[GGA-PBEsol] ZrPd2Au (I4/mmm), (100) slab, thickness t = 4.0 Å: DOS near EF (about ±0.2 eV) = 1.120 states/eV per atom